crystal & system & functional & remark & SD over atoms of the In 1s chemical shift (initial state) [eV] & most negative initial-state In 1s XPS chemical shift from the mean binding energy [eV] & maximum initial-state In 1s binding-energy shift relative to the mean over these atoms [eV] \\
\hline
amorphous InGaZnO4 (cooled at 270 K/ps) & 24 In atoms, defect-free, quenched sample 5 & r2SCAN & not checked against measurements; a learned potential made the glass & 0.24 & -0.36 & 0.43 \\